DFT results

Formula; Space group; System; Method; Remark; Isotropic HFCC of ²⁹Si [MHz]; Axial spin-dipolar term b of the ²⁹Si A-tensor (A∥ = a_iso + 2b) [MHz]
α-quartz silica; P3_221; complex of Cu in an interstitial position and Sn substituting for Si, charge 0, spin 1/2, about C1 symmetry, nucleus: Si with 4 O at 1.59 to 1.62 Å, 3.21 Å from the atom with the most spin; PBEsol on HSE06 geometries; "this charge is never the stable one; the isotropic part lacks core polarization"; -5.84; -1.27
disilicon dinitride oxide (Si2N2O); Cmc2_1; complex of P substituting for Si and P substituting for Si, charge +1, spin 1/2, about C1 symmetry, nucleus: Si with 1 O at 1.61 Å and 3 N at 1.71 to 1.75 Å, 3.01 Å from the atom with the most spin; DFT-HSE06; "this charge is never the stable one; the isotropic part lacks core polarization"; -16.5; -1.65
zinc-blende SiGe; -; Mn substituting for Si, an ordered alloy, charge -2, spin 5/2, about Td symmetry, nucleus: Si with 4 Ge at 2.37 to 2.41 Å, 3.94 Å from the atom with the most spin, mean of 12 alike; DD-PBE0 on HSE06 geometries; the isotropic part lacks core polarization; -5.57; -0.41
4H-silicon carbide; -; complex of Ti substituting for Si and O substituting for C, 4H polytype, charge +1, spin 1/2, on the hexagonal site of C and the quasi-cubic site of Si, about Cs symmetry, nucleus: Si with 4 C at 1.85 to 1.91 Å, 3.23 Å from the atom with the most spin, mean of 2 alike; DD-PBE0 on HSE06 geometries; the isotropic part lacks core polarization; -13.1; -0.70
diamond cubic silicon; -; complex of substitutional Te and substitutional Se, charge +1, spin 1/2, about C3v symmetry, nucleus: Si with 4 Si at 2.35 to 2.36 Å, 3.68 Å from the atom with the most spin, mean of 6 alike; DFT-HSE06; "probably depends on the cell's size; sensitive to the k-mesh; the isotropic part lacks core polarization"; -14.6; -0.66
hafnium silicate (HfSiO4); I4_1/amd; Sb substituting for Hf, charge 0, spin 1/2, about D2d symmetry, nucleus: Si with 4 O at 1.62 Å, 3.01 Å from the atom with the most spin, mean of 2 alike; DFT-HSE06; "this charge is never the stable one; the isotropic part lacks core polarization"; 4.09; -0.64
beta-silicon nitride; P6_3/m; complex of Si on the N site and B substituting for Si, charge +1, spin 1/2, on the N site with 3 Si at a mean 1.73 Å, about C1 symmetry, nucleus: Si with 4 N at 1.71 to 1.86 Å, 2.83 Å from the atom with the most spin; r2SCAN on HSE06 geometries; the isotropic part lacks core polarization; -16.0; -1.29
o-hafnium oxide; Pca2_1; complex of Si substituting for Hf and La substituting for Hf, charge 0, spin 1/2, about C1 symmetry, nucleus: Si with 4 O at 1.66 to 1.70 Å, part of the defect, 3.01 Å from the atom with the most spin; PBEsol on HSE06 geometries; "a lower, rearranged state exists; the electron may be partly the host's own; the isotropic part lacks core polarization"; 11.4; -0.45
HfZrO4; Pc; La on Zr's site next to Si on Hf's site, polar orthorhombic phase, Hf and Zr in alternate (001) planes, charge 0, spin 1/2, about C1 symmetry, nucleus: Si with 4 O at 1.66 to 1.70 Å, part of the defect, 2.81 Å from the atom with the most spin; DFT-HSE06; "a lower, rearranged state exists; the isotropic part lacks core polarization"; 1.66; -0.41
h-boron nitride; P6_3/mmc; complex of a B vacancy defect and Si substituting for B, at the measured lattice, charge -3, spin 1/2, about C1 symmetry, nucleus: Si with 3 N at 1.69 to 1.80 Å, part of the defect and with the most spin; DD-PBE0 on HSE06 geometries; the isotropic part lacks core polarization; -727; -59.0
hexagonal La2O3; P-3m1; Ge on La's site next to Si on La's site, charge -1, spin 1/2, about C1 symmetry, nucleus: Si with 4 O at 1.62 to 1.68 Å and 1 La at 3.22 Å, part of the defect, 4.25 Å from the atom with the most spin; DFT-HSE06; "this charge is never the stable one; the isotropic part lacks core polarization"; -5.59; -0.31
alpha-alumina; R-3c; complex of Si substituting for Al and Cl substituting for O, charge -1, spin 1/2, about C1 symmetry, nucleus: Si with 3 O at 1.84 to 2.03 Å, part of the defect and with the most spin; r2SCAN on HSE06 geometries; the isotropic part lacks core polarization; -886; -77.9